DFT results

r2SCAN+rVV10 run on CdZn2TeSe2(30-1) slab [Cc] finished: γ_surf = 0.42 J/m^2
r2SCAN run on NaBiAlOsO6 [R3], (02-21) surface finished: γ_surf = 1.01 J/m^2